Simulation summary

Crystal; Symmetry; Theory; Remark; Result; experimental value
rock-salt RbI; Fm-3m; r²SCAN+D4; -; "ω_max(Γ) with LO-TO splitting 103 cm-1; ω_LO(Γ) 103 cm-1"; zone-centre LO phonon 103 cm⁻¹ (infrared reflectivity oscillator fit)
wulfenite (lead molybdate); -; r²SCANh; -; ω_max(Γ) with LO-TO splitting 913 cm-1; -
huanzalaite (magnesium tungstate); -; revPBE; -; ω_max(Γ) with LO-TO splitting 875 cm-1; -
alpha-potassium lutetium tungstate; -; DFT-PBEsol; -; ω_max(Γ) with LO-TO splitting 924 cm-1; -
terbium phosphate; I4_1/amd, tetragonal; revPBE; -; ω_max(Γ) with LO-TO splitting 1118 cm-1; -
potassium sulfate; Pnma, orthorhombic; HSEsol; -; ω_max(Γ) with LO-TO splitting 1235 cm-1; -
Ba3V2O8; R-3m; PBE+U; -; ω_max(Γ) with LO-TO splitting 902 cm-1; -
NaCl-type lithium hydride; -; r²SCAN0; -; "ω_max(Γ) with LO-TO splitting 1156 cm-1; ω_LO(Γ) 1156 cm-1"; zone-centre LO phonon 1129 cm⁻¹ (6Li isotope, infrared reflectivity)
Y-123 (yttrium barium copper oxide); -; MS2; the same as without the splitting, since it is a metal in MS2; ω_max(Γ) with LO-TO splitting 586 cm-1; -
yttrium orthovanadate; I4_1/amd, tetragonal; r²SCANh; -; ω_max(Γ) with LO-TO splitting 988 cm-1; -
B1 lead sulfide; -; revPBE+D3; -; "ω_max(Γ) with LO-TO splitting 217 cm-1; ω_LO(Γ) 217 cm-1"; zone-centre LO phonon 212 cm⁻¹ (NaCl type, 300 K)
chalcopyrite copper gallium sulfide; -; B3LYP; -; ω_max(Γ) with LO-TO splitting 378 cm-1; -